Simulation summary

Q: What does HSE06-D3(BJ)//r2SCAN+rVV10 with a ωB97M-V cluster correction give for the etch step (*O)3Si(OCH3) + HCl(g) → (*O)2SiCl(OCH3) + *OH (HCl breaking the Si-O back bond) on (101) α-cristobalite SiO₂ bearing 4.9 OCH₃ groups per nm² (1.63 nm² supercell) (remark: not checked against measurements)?
A: The adsorption energy ΔE_ads of the unreacted species (more negative = more strongly bound) is -0.33 eV and the reaction energy from separated reactants to product is 1.15 eV.

Task: estimate the RPBE//r2SCAN+rVV10 result for the etch step (*Ge)GeH2Cl + H(g) → *Ge• + GeH3Cl(g) (H• breaking the last Ge-Ge back bond) on Ge(111) covered by 1 ML H (one per top Ge atom) (surface unit cell of 1.25 nm²) (remark: not checked against measurements).
Answer: adsorption energy E_ads prior to reaction, with negative values for exothermic adsorption 0.04 eV, reaction energy ΔE = E(separated products) − E(separated reactants) -1.44 eV, energy of reaction from the isolated reactants to the adsorbed products, without desorption -1.30 eV and E_des of the gaseous product -0.14 eV

Task: estimate the HSE06-D3(BJ)//r2SCAN+rVV10 result for the etch step (*Si)2(*SiF)SiF + HF(g) → (*Si)2SiF2 + *SiHF (HF breaking the Si-Si dimer bond; biaxially strained by +2%) on (100) silicon with a 2×1 dimer reconstruction and every dimer atom singly F-terminated (1.23 nm² supercell) (remark: not checked against measurements).
Answer: adsorption energy ΔE_ads of the unreacted species (more negative = more strongly bound) -0.33 eV

Q: What does rev-vdW-DF2//r2SCAN+rVV10 give for the reaction N-H* + Al2Me6 → N-Al2Me5* + CH4 (first ligand exchange) on β-Si3N4(0001) with 6.0 NH2 and 6.0 NH per nm² (1.50 nm² cell) (remark: not checked against measurements; a bond of the adsorbed molecule has already changed)?
A: The binding energy of the reactant to the surface (negative if bound) is -1.03 eV.